At the DFT (r2SCAN) level, monoclinic Ir7Al3 (space group C2/m) shows a shortest distance from Ir to its first shell of neighbours of 2.512 Å and a longest distance from Ir to its first shell of neighbours of 3.025 Å.

At the DFT (PBEsol) level, monoclinic Mn3IrRhSe8 (space group Cm) (remark: not the ground state) shows a shortest distance from Ir to its first shell of neighbours of 2.472 Å and a longest distance from Ir to its first shell of neighbours of 2.509 Å.